| compound | symmetry | system | functional | remark | result |
|---|---|---|---|---|---|
| dissociative attachment process e + TeO2Br2 → Br + TeO2Br⁻ in the gas phase | - | - | r2SCAN-D4//ωB97X-D3(BJ) | not checked against measurements | thermochemical threshold energy at 0 K -2.55 eV |
| SiO2 | P3_121 | α-quartz structure, in uniaxial strain normal to (10-10), lateral lattice held | HSE06 on r2SCAN geometries | on a coarse k-mesh that may miss the band edges | band gap (at r2SCAN's highest stress) 3.34 eV |
| clean α-Fe2O3(01-12) | - | reaction Fe* + TiCl4(g) → [1 Ti in Fe's place, with 1 Cl adsorbed]* + FeCl3(g) at a top Fe atom (originally bonded to 5 O), 1.35 nm² cell | RPBE//r2SCAN+rVV10 | not checked against measurements | reaction energy of the conversion -0.44 eV |
| wurtzite ZnO | - | substitutional sulfur impurity at the oxygen site neighboring interstitial hydrogen, charge +1 | DFT-r2SCAN | - | Bader charge of Zn (one atom 1.9 Å from the defect's centre) 1.13 e; Bader charge of O (one atom 2.1 Å from the defect's centre) -1.30 e; Bader charge of Zn (one atom 2.5 Å from the defect's centre) 1.28 e; Bader charge of Zn (mean over 2 atoms 2.6 Å from the defect's centre) 1.20 e; Bader charge of O (mean over 4 atoms 3.0 Å from the defect's centre) -1.27 e; Bader charge of Zn (one atom 3.3 Å from the defect's centre) 1.20 e |
| the reactant complex of the gas-phase ligand exchange HfCl4 + SiH(CH3)3 → HfHCl3 + SiCl(CH3)3 | - | singlet | ωB97M-V//ωB97X-D3(BJ) | not checked against measurements | enthalpy at 298 K relative to the separated reactants -31.3 kJ/mol |
| diamond cubic Si | Fd-3m | interstitial Y, charge +2, spin 1/2, about C3v symmetry, nucleus: Si with 4 Si at 2.33 to 2.54 Å and 1 Y at 2.87 Å, 2.87 Å from the atom with the most spin, mean of 3 alike | PBEsol on HSE06 geometries | - | net spin on the atom (in its Voronoi cell) 0.061 electrons |
| substitutional N at the O site in a-InGaZnO with In:Ga:Zn = 5:1:3 | - | at an O site originally bonded to Zn at 1.91 Å, Zn at 1.98 Å, In at 2.16 Å, In at 2.23 Å | DFT-r2SCAN | a learned potential made the glass; not checked against measurements, and a related check on crystals missed; the RPA puts such levels lower in energy; one site in one model | transition level below conduction band (+1/-1) 0.65 eV |
| gas-phase reaction AlMe3 + H2S → AlMe2(SH) + CH4 | - | - | PBE0-D3(BJ) | - | magnitude of the transition state's imaginary frequency 910 cm-1; S-H distance in the transition state (breaking bond) 1.560 Å; Al-C distance in the transition state (breaking bond) 2.088 Å; C-H distance in the transition state (forming bond) 1.584 Å; Al-S distance in the transition state (forming bond) 2.451 Å |
| orthorhombic (Pca2_1) HfO2(001) ferroelectric capacitor with Ta(110) electrodes at zero bias | - | 8 cation planes thick, bcc Ta strained to fit the film, abrupt single-domain model, polarization counted from cubic fluorite | r2SCAN+rVV10 | not checked against measurements | out-of-plane polarization in the film's middle as a share of the bulk's 109 % |
| single Sn impurity on a lattice site in the uppermost plane of the stepped (211) surface of Ir | - | - | r2SCAN+rVV10 on rescaled rev-vdW-DF2 geometries | the same calculation in rev-vdW-DF2 missed its lab check on pure metals | substitution energy (Sn taken from solid α-Sn, Ir returned to solid Ir) -2.46 eV; segregation energy (from the like site 4.6 Å deep, negative if this site is favored) -3.14 eV |
| (2×2)-O_hcp/Ru(0001) at θ_O = 0.25 | - | C atom (bonded to 2 H, N and C; C-N 1.41 Å, C-C 1.51 Å) of intact adsorbed NEt3, coverage 0.99 per nm² | r2SCAN ΔSCF on r2SCAN+rVV10 geometries | its lab check passed, but had no case like this | core-level C 1s binding energy (from the Fermi level, calibrated to one measured line) 285.17 eV |
| Ce-alloyed polar Pca2₁ HfO2 with Ce on 6.25% of cation sites | - | (111) film at +1% biaxial strain, one quasi-random Hf30Ce2O64 cell | DFT-r2SCAN | not checked against measurements | mean static permittivity (at fixed strain) 24.0; static permittivity normal to the film (at fixed strain) 23.2; mean optical permittivity 4.85; static permittivity along the long axis a (at fixed strain) 20.8; static permittivity along b (at fixed strain) 26.2; static permittivity along the polar axis c (at fixed strain) 24.9 |
| reaction TiF4(g) + 5/2 [AlI3]2(g) + 7/2 H2(g) → TiAl(s) + 4 AlFI2(g) + 7 HI(g) | - | - | RPBE//rev-vdW-DF2 | this method missed its lab check, putting depositions too far uphill | electronic reaction energy 8.04 eV; reaction free energy with each gas at 1 bar (200 °C) 4.54 eV; reaction free energy with each gas at 1 bar (300 °C) 3.89 eV; reaction free energy with each gas at 1 bar (400 °C) 3.25 eV |
| the reaction PH* → H* + P* on Ru/Si-terminated CsCl-type RuSi(110) | - | - | harmonic transition-state theory on RPBE//rev-vdW-DF2 | - | log10 of the forward rate constant in s⁻¹ (200 °C) 12.9; log10 of the forward rate constant in s⁻¹ (300 °C) 13.0; log10 of the forward rate constant in s⁻¹ (400 °C) 13.0; log10 of the backward rate constant in s⁻¹ (300 °C, per site at unit coverages) 11.9 |
| single Mg atom on suspended single-layer 1H-NbS2 with one V_S in the top face | - | - | rev-vdW-DF2 | the same calculation in r2SCAN+rVV10 missed its lab check; a site away from the opening is lower | binding energy (at its deepest site, against the free atom, positive if bound) 2.12 eV; energy relative to bulk Mg (at its deepest site) -0.75 eV; energy relative to an adatom on the pristine sheet (at its deepest site) 0.78 eV |
| phosphorus–vanadium neutral-atom pair in isolation | - | lowest electronic state found, spin-unrestricted | scalar-relativistic Hartree-Fock | unlike r2SCAN's | net number of unpaired spins (0.35 Å apart) 2; net number of unpaired spins (0.4 Å apart) 2; net number of unpaired spins (0.8 Å apart) 4; net number of unpaired spins (1.5 Å apart) 4 |
| BeTe | F-43m | slip by 1/2[1-10] on (111), in the glide set | LDA on r2SCAN geometries | not checked against measurements | unstable stacking fault energy (relaxed only along the normal) 2886 mJ/m² |
| gas-phase dissociation AlMe(iPr)⁺ → AlMe + iPr⁺ | - | - | ωB97M-V//ωB97X-D3(BJ) | not checked against measurements | dissociation energy at 0 K 2.63 eV |
| (111) surface of silver carrying 3.5 Cl per nm² on the terrace | - | etch step *AgCl + *Cl → AgCl2(g) (the Ag is an adatom, and takes Cl from the terrace), 1.15 nm² cell | RPBE//r2SCAN+rVV10 | not checked against measurements; the product is barely a minimum | reverse barrier (from the adsorbed products) 0.01 eV |
| gas-phase reaction Ru(PF3)3 → Ru(PF3)2 + PF3 | - | - | a collision-limit estimate on PBE0-D3(BJ) | not checked against measurements; a ground state's spin is unsure | log10 of an upper bound on the high-pressure rate constant in s⁻¹ (200 °C) -0.1; log10 of an upper bound on the high-pressure rate constant in s⁻¹ (300 °C) 3.2; log10 of an upper bound on the high-pressure rate constant in s⁻¹ (400 °C) 5.5 |
| substitutional N at the O site in a-InGaZnO with In:Ga:Zn = 3:1:2 | - | mean over sites, Fermi level at the conduction band minimum, against ½N2 and ½O2 | DD-PBE0 | a learned potential made the glass; not checked against measurements, and a related check on crystals missed; a single hole may be bound too weakly | formation energy (charge 0) 4.69 eV |
| unsupported ultrathin film of alpha-phase Ga2O3 (corundum, R-3c) consisting of 3 cation layers parallel to (11-20) | - | indexed on a 5.0 × 5.0 × 13.4 Å cell, bare | HSE06 on r2SCAN+rVV10 geometries | not checked against measurements | energy of the crystal that it was cut from relative to the bulk β (C2/m) phase 73.3 meV per cation |
| gaseous InMe2(SMe) | - | name: (methanethiolato)dimethylindium | ωB97M-V//ωB97X-D3(BJ) | - | root-mean-square radius of the extra electron's orbital in the relaxed anion 2.3 Å |
| slab model of the monoclinic ZrO2 (010) surface (P21/c, free-standing, 6 cation layers) | - | with 3 H2O taken up on each face per 27 Å² cell | one-shot HSE06 on r2SCAN+rVV10 orbitals and geometries | the same calculation in r2SCAN+rVV10 missed its lab check | surface energy (mean of both faces, relative to the crystal and free H2O at 0 K) -0.4 J/m²; energy change from the bare film (per H2O taken up, negative if favorable) -0.933 eV |